{"formula": "a-InGaZnO4", "case": "Ga atom (bonded to 4 O; 3.93 Å from the defect) at interstitial H (charge -1; as H on metal; nearest metals Ga at 1.7 Å, Zn at 1.7 Å, Ga at 3.0 Å, In at 3.3 Å and Ga at 3.4 Å)", "xc": "r²SCAN", "remark": "not checked against measurements; a learned potential made the glass; the structure isn't a minimum in HSE06; usually not the lowest form at this charge; without the cell's charged background, about 0.2 eV higher per unit of positive charge; with the core hole its sign may differ", "Ga 1s binding energy shift without final-state effects, relative to the Ga average in the defect-free film [eV]": -0.02, "initial-state contribution to the Ga 1s binding energy shift, referenced to the same atom with no defect present [eV]": 0.00}